DFT results

rhombohedral Ni₂Cu₄Al [R3m, No. 160] / EAM (force field) (remark: without LO-TO splitting) / highest zone-center phonon 293 cm-1
tetragonal Cr₂NiGe [P4/mmm, No. 123] / DFT (PBEsol) (remark: without LO-TO splitting) / highest zone-center phonon 315 cm-1
trigonal BaMgAg₂Ta₂O₈ [P3̄, No. 147] / N12 (remark: without LO-TO splitting) / highest zone-center phonon 879 cm-1
tetragonal AgAu₂InSb₂ [P4̄m2, No. 115] / DFT (PBEsol) (remark: without LO-TO splitting) / highest zone-center phonon 148 cm-1
trigonal Li₂SnF₆ [P321, No. 150] / DFT (PBEsol) (remark: without LO-TO splitting) / highest zone-center phonon 572 cm-1
Ba4Al6O12Se [I-43m] / MACE-MPA-0 (machine-learned potential) (remark: without LO-TO splitting) / highest zone-center phonon 892 cm-1
monoclinic Hg₄S₃Te [Pm, No. 6] / r2SCAN meta-GGA (remark: without LO-TO splitting) / highest zone-center phonon 268 cm-1
rhombohedral CsLiInBi [R3m, No. 160] / PET-OMAD-S (machine-learned potential) (remark: without LO-TO splitting) / highest zone-center phonon 324 cm-1
monoclinic Mg₂Sb₂O₇ [C2/m, No. 12] / DFT (PBEsol) (remark: without LO-TO splitting) / highest zone-center phonon 932 cm-1
orthorhombic CoRhAl₄ [Cmmm, No. 65] / PET-OMat-S (machine-learned potential) (remark: without LO-TO splitting) / highest zone-center phonon 422 cm-1
HfSnS2Se2 [Cm] / r²SCAN+rVV10 (remark: without LO-TO splitting) / highest zone-center phonon 316 cm-1
orthorhombic ZrTaV₆ [Amm2, No. 38] / MACE-MPA-0 (machine-learned potential) (remark: without LO-TO splitting) / highest zone-center phonon 196 cm-1
CoPd2 [Cmcm] / MACE-MPA-0 (machine-learned potential) (remark: without LO-TO splitting) / highest zone-center phonon 206 cm-1
tetragonal Ba₂Pd₄Zn₃Ga [P4̄m2, No. 115] / SevenNet-0 (machine-learned potential) (remark: without LO-TO splitting) / highest zone-center phonon 152 cm-1
hexagonal NiCu₆In [P6̄m2, No. 187] / PET-OMat-S (machine-learned potential) (remark: without LO-TO splitting) / highest zone-center phonon 243 cm-1
tetragonal NaSr₃Pd [I4mm, No. 107] / PET-MAD-S 1.6 (machine-learned potential) (remark: without LO-TO splitting) / highest zone-center phonon 150 cm-1
rhombohedral CdZnTe₂ [R3m, No. 160], -1% biaxial strain in the (0001) plane / bond-order (force field) (remark: without LO-TO splitting) / highest zone-center phonon 228 cm-1
Cd5ZnS2Te4 [P3m1] / Stillinger-Weber (force field) (remark: without LO-TO splitting) / highest zone-center phonon 400 cm-1
orthorhombic Ca₄Zr₄O₁₁ [Amm2, No. 38] / MACE-MPA-0 (machine-learned potential) (remark: without LO-TO splitting) / highest zone-center phonon 646 cm-1
hexagonal V₃CdN₂ [P6₃/mmc, No. 194] / SevenNet-0 (machine-learned potential) (remark: without LO-TO splitting) / highest zone-center phonon 498 cm-1
Zr4TiTaN6 [Amm2] / PET-MAD-S 1.6 (machine-learned potential) (remark: without LO-TO splitting) / highest zone-center phonon 674 cm-1
hexagonal ScNi₃Ga₂ [P6₃/mmc, No. 194] / HSE06 hybrid DFT (remark: without LO-TO splitting) / highest zone-center phonon 258 cm-1
trigonal ZnSb₂O₆ [P3̄1m, No. 162] / PET-OMat-S (machine-learned potential) (remark: without LO-TO splitting) / highest zone-center phonon 623 cm-1
trigonal CdHfN₂ [P3m1, No. 156] / vdW-DF-C09 (remark: without LO-TO splitting) / highest zone-center phonon 656 cm-1